Computed values

## monoclinic HfO2 (space group P21/c), La on Hf's site, in its lowest form at each charge
DFT (r2SCAN) results
remark: not checked against measurements
relaxation volume of the defect with charge -1, electron chemical potential at the VBM: 14.6 Å³
trace of the relaxation volume tensor for q = -1, EF at the CBM: 13.7 Å³
linear strain dependence of the formation energy under in-plane biaxial tension on (001), defect charge -1, Fermi level pinned at the valence band edge: -287 meV/%
dE_f/dε (uniaxial stress ∥ [100], tensile ε > 0, q = -1, EF = E_VBM): -118 meV/%

## 4H-SiC (space group P63mc), vacancy of C, in its lowest form at each charge
DD-r²SCAN results
remark: not checked against measurements
relaxation volume of the defect with charge +1, electron chemical potential at the VBM: -1.0 Å³
trace of the relaxation volume tensor for q = +1, EF at the CBM: -0.6 Å³
linear strain dependence of the formation energy under in-plane biaxial tension on (001), defect charge +1, Fermi level pinned at the valence band edge: 23 meV/%
strain derivative of the defect formation energy for uniaxial stress along [100] (tensile strain positive), charge state +1, EF at the VBM, minimum over defect orientations: -15 meV/%
strain coefficient of the formation energy (tension positive) for uniaxial loading along [100] with free lateral relaxation, most positive over orientations, charge +1, Fermi level at EV: 58 meV/%

## bixbyite In2O3 (space group Ia-3), W on In's site, in its lowest form at each charge
hybrid DFT (HSE06) results
remark: an unsure charge correction; not checked against measurements
relaxation volume of the defect with charge +3, electron chemical potential at the VBM: 1.2 Å³
trace of the relaxation volume tensor for q = +3, EF at the CBM: 19.0 Å³

## monoclinic zirconium dioxide, Zr-site As, most stable geometry for each charge state
DD-r²SCAN results
remark: not checked against measurements
relaxation volume of the defect with charge +1, electron chemical potential at the VBM: -4.1 Å³
trace of the relaxation volume tensor for q = +1, EF at the CBM: -3.8 Å³
linear strain dependence of the formation energy under in-plane biaxial tension on (001), defect charge +1, Fermi level pinned at the valence band edge: 271 meV/%
dE_f/dε (uniaxial stress ∥ [100], tensile ε > 0, q = +1, EF = E_VBM): 65 meV/%

## wurtzite AlN (space group P63mc), interstitial H, in the lowest form on its migration path
DFT (r2SCAN) results
remark: not checked against measurements
relaxation volume of the defect with charge -1, electron chemical potential at the VBM: 3.9 Å³
trace of the relaxation volume tensor for q = -1, EF at the CBM: -2.8 Å³

## MnP-type NiSi (space group Pnma), interstitial H, in the lowest form on its migration path
RPBE results
remark: not checked against measurements
Ω_rel: 3.2 Å³

## wurtzite GaN (space group P63mc), interstitial K, in the lowest form on its migration path
hybrid DFT (HSE06) results
remark: not checked against measurements
relaxation volume of the defect with charge +1, electron chemical potential at the VBM: 22.2 Å³
trace of the relaxation volume tensor for q = +1, EF at the CBM: 28.3 Å³

## MgO (magnesium oxide), Mg-site Na, most stable geometry for each charge state
HSEsol results
remark: not checked against measurements
relaxation volume ΔV_rel of the 0 charge state: 5.1 Å³

## α-Al2O3 (space group R-3c), Fe on Al's site, in its lowest form at each charge
DFT (r2SCAN) results
remark: not checked against measurements
relaxation volume of the defect with charge -1, electron chemical potential at the VBM: 6.6 Å³
trace of the relaxation volume tensor for q = -1, EF at the CBM: -1.3 Å³

## CaF2 (calcium fluoride) (space group Fm-3m), fluorine–calcium divacancy, most stable geometry for each charge state
hybrid DFT (HSE06) results
remark: an unsure charge correction; not checked against measurements
relaxation volume of the defect with charge -2, electron chemical potential at the VBM: 19.1 Å³
trace of the relaxation volume tensor for q = -2, EF at the CBM: -5.3 Å³

## CoSi (space group P213), off-center O on Si's site
DFT (r2SCAN) results
remark: it's magnetic in only some functionals
ΔV_rel, 216-site supercell: 4.9 Å³
shortest defect–Si distance: 1.69 Å
distance of the O defect atom from the centre of its site: 1.15 Å
Bader charge on the O point-defect atom: -1.38 e

## beta-gallium(III) oxide, H interstitial defect next to Ga-site Mg, most stable geometry for each charge state
DD-r²SCAN results
remark: not checked against measurements
relaxation volume of the defect with charge +1, electron chemical potential at the VBM: 5.8 Å³
trace of the relaxation volume tensor for q = +1, EF at the CBM: 13.0 Å³

## ZnO (zinc oxide), H interstitial defect next to a Zn vacancy defect, most stable geometry for each charge state
DD-r²SCAN results
remark: not checked against measurements
relaxation volume of the defect with charge +1, electron chemical potential at the VBM: 5.8 Å³
trace of the relaxation volume tensor for q = +1, EF at the CBM: 8.2 Å³
linear strain dependence of the formation energy under in-plane biaxial tension on (001), defect charge +1, Fermi level pinned at the valence band edge: -96 meV/%
strain derivative of the defect formation energy for uniaxial stress along [100] (tensile strain positive), charge state +1, EF at the VBM, minimum over defect orientations: -27 meV/%
strain coefficient of the formation energy (tension positive) for uniaxial loading along [100] with free lateral relaxation, most positive over orientations, charge +1, Fermi level at EV: -24 meV/%

## C (space group Fd-3m), Al on C's site next to B on C's site, in its lowest form at each charge
hybrid DFT (HSE06) results
relaxation volume ΔV_rel of the 0 charge state: 10.6 Å³
rate of change of formation energy with (001) in-plane biaxial tensile strain at charge 0: -549 meV/%
minimum ∂E_form/∂ε over orientations, uniaxial tension along [110] with lateral relaxation, charge state 0: -335 meV/%
maximum ∂E_form/∂ε over orientations, uniaxial tension along [110] with lateral relaxation, charge state 0: -208 meV/%

## diamond cubic Si (space group Fd-3m), interstitial Zr, in the lowest form on its migration path
DFT (r2SCAN) results
remark: this method missed its lab check
relaxation volume of the defect with charge +1, electron chemical potential at the VBM: 16.2 Å³
trace of the relaxation volume tensor for q = +1, EF at the CBM: 13.4 Å³

## Al2 La1 (space group Fd-3m), native Al interstitial
DFT (r2SCAN) results
remark: another form may be the real one
ΔV_rel, 192-site supercell: 38.8 Å³
shortest defect–Al distance: 2.42 Å

## TiSi2 (titanium disilicide) (space group Cmcm), H bound to the Si vacancy, symmetry-distinct Si site of lowest energy, 3 H–Ti and 3 H–Si contacts
DFT (r2SCAN) results
remark: rough, from a coarse k-mesh
Ω_rel: -3.7 Å³

## θ-TaN (space group P-6m2), In on Ta's site
RPBE results
remark: not checked against measurements
Ω_rel: 5.1 Å³
slope of the defect formation energy versus biaxial strain in the (001) plane (tensile positive): -133 meV/%
strain coefficient of the formation energy for uniaxial stress along [100], tension positive: -47 meV/%

## InGaZnO4 (IGZO) (space group P2/m), O-site N next to Zn-site Al, cation-ordered supercell, global-minimum configuration found per charge state
hybrid DFT (HSE06) results
remark: not checked against measurements
relaxation volume of the defect with charge +1, electron chemical potential at the VBM: -0.5 Å³
trace of the relaxation volume tensor for q = +1, EF at the CBM: 3.1 Å³

## zinc blende Si0.5Ge0.5, Si vacancy defect next to Si-site Ga, ordered alloy, lowest-energy configuration for each charge state
DFT (r2SCAN) results
remark: not checked against measurements
relaxation volume ΔV_rel of the 0 charge state: -8.7 Å³
lowest (most negative or least positive) strain derivative of the formation energy among defect orientations, (001) biaxial tension, q = 0: 22 meV/%
biaxial strain coefficient of the defect formation energy ((001) plane, tensile positive), highest value over all orientations, charge state 0: 132 meV/%
minimum ∂E_form/∂ε over orientations, uniaxial tension along [110] with lateral relaxation, charge state 0: -15 meV/%
maximum ∂E_form/∂ε over orientations, uniaxial tension along [110] with lateral relaxation, charge state 0: 113 meV/%

## Ni3Si (trinickel silicide) (space group Pm-3m), C interstitial defect
DFT (r2SCAN) results
ΔV_rel, 216-site supercell: 10.0 Å³
shortest defect–Ni distance: 1.80 Å
Bader charge on the C point-defect atom: -0.83 e

## RuAl (ruthenium aluminide) (space group Pm-3m), H bound to the Ru vacancy, nearest neighbors of H: 1 Ru
DFT (r2SCAN) results
remark: rough, from a coarse k-mesh
Ω_rel: -0.3 Å³

## beta-silicon nitride, O interstitial defect next to Si-site P, most stable geometry for each charge state
DFT (r2SCAN) results
remark: not checked against measurements
relaxation volume of the defect with charge -1, electron chemical potential at the VBM: 2.3 Å³
trace of the relaxation volume tensor for q = -1, EF at the CBM: 0.0 Å³
linear strain dependence of the formation energy under in-plane biaxial tension on (001), defect charge -1, Fermi level pinned at the valence band edge: -179 meV/%
strain derivative of the defect formation energy for uniaxial stress along [100] (tensile strain positive), charge state -1, EF at the VBM, minimum over defect orientations: -69 meV/%
strain coefficient of the formation energy (tension positive) for uniaxial loading along [100] with free lateral relaxation, most positive over orientations, charge -1, Fermi level at EV: -27 meV/%

## rutile tin dioxide (space group P42/mnm), Cu interstitial defect, lowest-energy structure on the migration pathway
DFT (PBEsol) results
remark: not checked against measurements
relaxation volume of the defect with charge +1, electron chemical potential at the VBM: 10.7 Å³
trace of the relaxation volume tensor for q = +1, EF at the CBM: 19.3 Å³